First-principles data

| compound | space group | system | method | theoretical electronic band gap of the surface [eV] |
|---|---|---|---|---|
| CdZn4Te4Se | Imm2 | (100) surface, ending in CdZn4Te4Se over CdZn4Te4Se | r2SCAN+rVV10 | 1.56 |
| trirutile cobalt tantalate | - | (001)-oriented surface, terminated by half a plane of CoO2 over TaO2 | r2SCAN+U | 2.98 |
| elpasolite F6FeKRb2 | - | (100)-oriented surface, terminated by half a plane of Rb over F | r2SCAN+U | 3.96 |
| FFeO3Se | P21/c | (001)-oriented surface, terminated by O over Se | r2SCAN+U | 2.76 |
| BaCoF5 | P212121 | (001) surface, ending in 2 F over BaF | r2SCAN+U | 2.65 |
| BaF4Fe | Cmc21 | (010)-oriented surface, terminated by F over F and Ba | r2SCAN+U | 3.17 |
| La(H2PO2)3 | P-1 | (010) surface, ending in HO over H | r2SCAN | 5.53 |
| Ba7Pd(BO3)6 | R-3 | (11-20) surface, ending in half a plane of Ba2O2 over Ba | r2SCAN | 1.75 |
| Sr2Cu2S3 | C2/m | (20-1) surface, ending in Cu over S | r2SCAN | 1.04 |
| F6IrZn | R-3 | (0001)-oriented surface, terminated by half a plane of Zn over 3 F | r2SCAN | 0.28 |
| olivine GeMn2S4 | - | (100)-oriented surface, terminated by Mn over 2 S | r2SCAN | 1.12 |
| RbCON4H | P-1 | (011) surface, ending in N over N and N | r2SCAN | 4.16 |
| pentahydroborite (CaB2O(OH)6·2H2O) | - | (011)-oriented surface, terminated by H over H | r2SCAN+rVV10 | 5.66 |
| arsenic trioxide (As2O3) | P21 | (30-1)-oriented surface, terminated by O over O and AsO | r2SCAN+rVV10 | 2.39 |
| high-barium disilicate | - | (10-1)-oriented surface, terminated by O (out of SiO) over Ba, half a plane of O, Si (out of SiO) and O | r2SCAN | 0.14 |
| CrS3Th | Pnma | (100)-oriented surface, terminated by 2 S over Th and S | r2SCAN | 0.62 |